1. NiAl (Pm-3m), H migration by the interstitial mechanism, at the highest saddle for diffusion in three dimensions, H next to 1 Ni and 2 Al: r2SCAN meta-GGA shortest hydrogen-nickel distance 1.53 Å, shortest hydrogen-aluminum distance 1.73 Å, separation of the hydrogen atom from the closest ideal H-neighboring nickel lattice site 1.48 Å, hydrogen hopping distance 2.02 Å